{"compound": "IrO2", "space_group": "Pa-3", "system": "P substituting for O, 1 in 16", "method": "HSE06", "electronic DOS in a window of about ±0.4 eV centered on the Fermi energy [states/eV per atom]": 0.397}
{"compound": "rhombohedral ordered Sn0.5Ge0.5", "space_group": "R3m", "method": "r2SCAN", "electronic DOS in a window of about ±0.4 eV centered on the Fermi energy [states/eV per atom]": 0.046}
{"compound": "TiFeNiAl", "space_group": "F-43m", "method": "BLYP", "electronic DOS in a window of about ±0.4 eV centered on the Fermi energy [states/eV per atom]": 0.717, "spin polarisation near the Fermi level [%]": 12.31, "largest atomic spin magnetic moment [μB]": 0.482}
{"compound": "triclinic PdGe3P2", "space_group": "P1", "method": "r2SCAN", "electronic DOS in a window of about ±0.4 eV centered on the Fermi energy [states/eV per atom]": 0.141}
{"compound": "tetragonal Sr2Au3AgGa4", "space_group": "P-4m2", "method": "r2SCAN", "electronic DOS in a window of about ±0.4 eV centered on the Fermi energy [states/eV per atom]": 0.435}
{"compound": "orthorhombic TaW3S2Se6", "space_group": "Pmm2", "method": "OFR2", "electronic DOS in a window of about ±0.4 eV centered on the Fermi energy [states/eV per atom]": 0.321}
{"compound": "rhombohedral Hf6NO", "space_group": "R-3", "method": "HSE06", "electronic DOS in a window of about ±0.4 eV centered on the Fermi energy [states/eV per atom]": 0.343}
{"compound": "TiAl3", "space_group": "I4/mmm", "method": "HISS", "electronic DOS in a window of about ±0.4 eV centered on the Fermi energy [states/eV per atom]": 0.276}